Computed values

+0.8% strained 3C-SiC(111) with a mixed 2:1 H/CF3 termination on its C face / our DFT code (r2SCAN) / χ 4.70 eV
+0.8% strained C-terminated 3C-SiC(111) surface functionalized with ⅔ CN and ⅓ CH3 / our DFT code (r2SCAN) / χ 8.08 eV
(H + I)/Si(111) at coverages θ_H = 2/3 and θ_I = 1/3 / VASP (HSE06) / χ 4.24 eV